- Mo(N(CH3)2)3* on Si-terminated Mo5Si3(110): rev-vdW-DF2 longest C-N bond length within the adsorbate 1.48 Å
- clean Mo(110), Mo(C6H6)2 adsorbed on a full inhibitor layer of aniline (bound by aniline → C6H6N* + ½ H2; 2.6 per nm²), 1.54 nm² surface unit cell: optB88-vdW//r2SCAN+rVV10 (remark: not checked against measurements; a structure isn't fully relaxed) molecular adsorption energy (negative if bound) -0.71 eV
- an adatom of S on free-standing monolayer SnS (puckered): dielectric-dependent range-separated hybrid r2SCAN (remark: one charge is never the lowest in HSE06 (negative U); such values missed their lab check) transition level above valence band (-1/-2) 2.24 eV, transition level below conduction band (-1/-2) 0.85 eV, transition level relative to the vacuum level (-1/-2) -3.44 eV
- clean Ru(0001), reaction Ru(chd)(CO)3 → Ru(chd)(CO)2* + CO* (Ru(chd)(CO)3 = tricarbonyl(1,3-cyclohexadiene)ruthenium), 1.01 nm² supercell, gas pressure 10 Pa: transition-state theory on optB88-vdW//r2SCAN+rVV10 (remark: r2SCAN+rVV10 missed its lab check on sticking probabilities) log10 of the net rate per site in s⁻¹, ignoring competing reactions (150 °C) 4.2, log10 of the net rate per site in s⁻¹, ignoring competing reactions (250 °C) 4.2, log10 of the net rate per site in s⁻¹, ignoring competing reactions (350 °C) 4.1, log10 of the net rate per site in s⁻¹, ignoring competing reactions (450 °C) 4.1
- diamond cubic Si, interstitial silicon, charge +1, spin 1/2, about C3v symmetry, nucleus: Si with 5 Si at 2.35 to 2.52 Å, 2.52 Å from the atom with the most spin, mean of 3 alike: r2SCAN on HSE06 geometries (remark: this charge is never the stable one) net spin on the atom (in its Voronoi cell) 0.032 electrons
- alpha-quartz SiO2, chromium on the silicon site, most stable geometry for each charge state: HSE (remark: the supercell may bias an open shell's anisotropy; not checked against measurements) change in formation energy at a hydrostatic volume change of -1.5% (charge -1, Fermi level at the valence band top) 52 meV, change in formation energy at a hydrostatic volume change of +1.5% (charge -1, Fermi level at the valence band top) -53 meV, change in formation energy at -2% biaxial strain in the (001) plane (charge -1, Fermi level at the valence band top) 163 meV, change in formation energy at +2% biaxial strain in the (001) plane (charge -1, Fermi level at the valence band top) -184 meV, change in formation energy at -1% strain under uniaxial stress along [100] in the most favourable orientation (charge -1, Fermi level at the valence band top) 7 meV, change in formation energy at +1% strain under uniaxial stress along [100] in the most favourable orientation (charge -1, Fermi level at the valence band top) -74 meV
- P_S–V_S complex with both defects in the same S plane of free-standing monolayer 2H-WS2: r2SCAN+rVV10 (remark: a lower bound, as the guest's own compounds aren't counted; not checked against measurements) formation energy when neutral (W-rich, with P from black P) 2.57 eV, formation energy when neutral (S-rich, with P from black P) 5.12 eV
- YNi2Ge2 in I4/mmm: r²SCAN (remark: not checked against measurements) squared Drude plasma energy (along a) 19.6 eV², squared Drude plasma energy (along c) 32.0 eV²
- O_i in a-In-Zn-O (In:Zn = 1:1), at a site where it rests at charge 0 as a peroxide ion, with O bonded to Zn at 1.97 Å, In at 2.33 Å, In at 2.40 Å, and O bonded to In at 2.17 Å, Zn at 2.35 Å, In at 2.38 Å, Fermi level at the conduction band minimum, against ½O2: HISS (remark: a learned potential made the glass; not checked against measurements, and a related check on crystals missed; a single hole may be bound too weakly; one site in one model) formation energy (charge -1) 0.38 eV
- the gas-phase protolysis Ir(C2H4)2Cp + HCOOH → Ir(C2H4)2(HCOO) + CpH: ωB97X-D3(BJ) Ir-C distance (reacting bond in the first reactant) 2.19 Å, Ir-C Mayer bond order (reacting bond in the first reactant) 1.98, Hirshfeld charge on the Ir in the first reactant 0.20 e, H-O distance (reacting bond in the second reactant) 0.97 Å, H-O Mayer bond order (reacting bond in the second reactant) 0.95
- gas-phase formation of SiH3SiHCl2 and SiH4 from SiH2Cl2 and Si2H6 by silylation: transition-state theory with Eckart tunneling on ωB97M-V//ωB97X-D3(BJ) (remark: not checked against measurements) log10 of the reaction probability per collision (100 °C, high-pressure limit) -40.6, log10 of the reaction probability per collision (200 °C, high-pressure limit) -33.2, log10 of the reaction probability per collision (300 °C, high-pressure limit) -28.3, log10 of the reaction probability per collision (400 °C, high-pressure limit) -24.8
- (0001) surface of β-Si3N4 bearing 6.0 NH2 and 6.0 NH per square nanometer, band of the wag of NH2 bonded to Hf and Si (one mode per cell) at the reacting site after the step N-H* + Hf(NMe2)4 → N-Hf(NMe2)3* + HNMe2, 1.5 nm² supercell: GGA-PBEsol (remark: such values missed their lab check in r2SCAN+rVV10; the product may have lower forms) harmonic wavenumber 801 cm-1
- V_O near the a-SiO2/a-InGaZnO4 interface, model 2, 0.5 Å deep in a-SiO2, measured from interface 2: r²SCAN (remark: one site in one model; shallow levels aren't counted; includes a wider rearrangement of the stack) stable charge across the gap of amorphous InGaZnO4 2 e
- interfacial O at coincident Ru(0001)/TiN(001), one solute atom per 1.01 nm², with TiN strained 3.1% and -0.2% to fit a 16:11 surface-cell match at 4.3° rotation: RPBE (remark: the same calculation in r2SCAN missed its lab check; an idealized interface, with no sites tried inside the TiN) Rice-Wang change in the work of separation per solute atom (negative if embrittling) (solute on the TiN fracture surface) -2.18 eV
- free-standing ZrO2 slab (parent phase: antipolar orthorhombic Pbca, orientation: (001), cation layers: 6), indexed with a = 10.1 Å, b = 5.3 Å, c = 5.1 Å, slab cell relaxed in plane, per-area values normalized to the as-cut area, no adsorbates: one-shot HSE06 on r2SCAN+rVV10 orbitals and geometries (remark: this method missed its lab check; the k-mesh can miss a band edge) ionisation energy (from the bulk band edge, mean of both faces) 7.94 eV
- MoOCl3 on a tetragonal MoSi2(110) surface terminated by both Mo and Si atoms: rev-vdW-DF2 shortest bond from adsorbate Mo to surface Si 2.50 Å, shortest bond from adsorbate Mo to surface Mo 2.87 Å, shortest bond from adsorbate Cl to surface Mo 2.53 Å, shortest bond from adsorbate O to surface Mo 2.05 Å, longest Mo-Cl bond length within the adsorbate 2.50 Å, Mo-O bond length within the adsorbate 1.82 Å